PbCd3Se4 (Cm), -1.2% biaxial strain in the (100) plane by LDA => calculated band gap 1.0 eV
NaLiCu2Se2 (P4mm), -1.5% uniaxial strain along [001] by r²SCAN => calculated band gap 0.9 eV
GaB3N2P2 (Imm2), +1.6% biaxial strain in the (010) plane by PBE0 => calculated band gap 2.8 eV
InScSe3, free-standing 2D crystal by HSE => calculated band gap 1.5 eV
cubic perovskite rubidium germanium triiodide, on the lattice of CsGeI3 by HSE06@PBE => calculated band gap 0.8 eV
TaNb2ZrSi8 (C222, No. 21), +2.4% biaxial strain in the (001) plane by GGA-PBE => calculated band gap 0.0 eV
Ni2Pd5Co3 (P3m1, No. 156), -1.5% uniaxial strain along [11-20] by GGA-PBE => calculated band gap 0.0 eV
Ni2Pt3MnFe2 (Cmmm, No. 65) by r²SCAN => calculated band gap 0.0 eV